RPBE predicts that Si at the Σ11 (113)[1-10] symmetric tilt grain boundary in fcc Cu (1.18 solute atoms per nm²) (remark: the same calculation in r2SCAN missed its lab check) has a lowest segregation energy E_seg,min with respect to the most stable solute site in bulk Cu (negative if bound) of -0.06 eV.